[PBEsol0] MgCd2S3 (I-4m2), Sb substituting for S (next to 4 Cd), 1 in 15: theoretical energy of the lowest unoccupied state relative to the highest occupied state = 1.409 eV, total magnetic moment per cell = 1 μ_B, maximum spin magnetic moment on a single atom = 0.268 μ_B
[HSE] rhombohedral GeSSeSn (R3m, #160), neutral Sn-site vacancy (VSn), 28-atom cell: theoretical energy of the lowest unoccupied state relative to the highest occupied state = 0.000 eV
[GFN1-xTB (tight binding)] monoclinic GeSi7 (Pm, #6), P substituting for Si (PSi) (site 4 of 7), 7.14% P: theoretical energy of the lowest unoccupied state relative to the highest occupied state = 0.000 eV
[HSE] orthorhombic MgO3Zn2 (Cmc21, #36), Ni substituting for Zn (NiZn) (site 2 of 2), 1 in 8: theoretical energy of the lowest unoccupied state relative to the highest occupied state = 2.576 eV, total magnetic moment per cell = 2 μ_B, maximum spin magnetic moment on a single atom = 1.682 μ_B
[WC] CsHgSb (P63/mmc), Te substituting for Sb, 1 in 8: theoretical energy of the lowest unoccupied state relative to the highest occupied state = 0.000 eV
[DFT-LDA] monoclinic AsGa5P3Sb (Cm, #8), neutral P-site vacancy (VP) (site 2 of 3), 30-atom cell: theoretical energy of the lowest unoccupied state relative to the highest occupied state = 0.000 eV
[GGA-PBEsol] monoclinic Ge4Si (C2/m, #12), neutral Si-site vacancy (VSi), 30-atom cell: theoretical energy of the lowest unoccupied state relative to the highest occupied state = 0.000 eV
[LAK] orthorhombic Si5Sn3 (Cmm2, #35), neutral Sn-site vacancy (VSn) (next to 3 Si and 1 Sn), 32-atom cell: theoretical energy of the lowest unoccupied state relative to the highest occupied state = 0.000 eV
[GGA-PBEsol] WMoSi4 (P2), neutral W vacancy (site 2 of 3), 36-atom cell: theoretical energy of the lowest unoccupied state relative to the highest occupied state = 0.000 eV
[B3LYP] InYAl2N4 (P3m1), neutral In vacancy, 32-atom cell: theoretical energy of the lowest unoccupied state relative to the highest occupied state = 1.371 eV, total magnetic moment per cell = 3 μ_B, maximum spin magnetic moment on a single atom = 0.553 μ_B
[HSE] Sn3GeSi2N8 (Pm), C substituting for N (site 2 of 8), 12.5% C: theoretical energy of the lowest unoccupied state relative to the highest occupied state = 0.000 eV
[HSE] ThCN (C2/m), Ba substituting for Th, 1 in 8: theoretical energy of the lowest unoccupied state relative to the highest occupied state = 0.000 eV
[optB88-vdW] orthorhombic N3Sc2Y (Cmcm, #63): theoretical energy of the lowest unoccupied state relative to the highest occupied state = 0.111 eV
[HSE] NaSbSSe (R3m), neutral H interstitial, 28-atom cell (remark: doubtful: the step to a band edge, which was taken from another method's bands, may not hold here): theoretical energy of the lowest unoccupied state relative to the highest occupied state = 0.000 eV
[DFT-LDA] monoclinic Br3N3PdTa2 (Cm, #8), Te substituting for Br (TeBr) (site 3 of 3), 1 in 9: theoretical energy of the lowest unoccupied state relative to the highest occupied state = 0.000 eV
[GGA-PBE] trigonal Hg2S2SeZn (P3m1, #156), Br substituting for S (BrS) (next to 4 Hg), 12.5% Br: theoretical energy of the lowest unoccupied state relative to the highest occupied state = 0.000 eV